SCAN gives ZrSiO4 in I41/amd a bulk modulus of 228 GPa. Experimentally, ZrSiO4 (I41/amd) has a bulk modulus of 225 GPa (zircon).